First-principles data

formula	case	method	remark	⁷¹Ga quadrupole coupling constant (C_Q) [MHz]
underdense amorphous InGaZnO4 of density 5.53 g/cm³	Ga atom (bonded to 5 O at 1.83 to 2.18 Å), undefected host, quenched structure no. 2	HSE06 on r2SCAN geometries	such values missed their lab check; a learned potential made the glass	21.6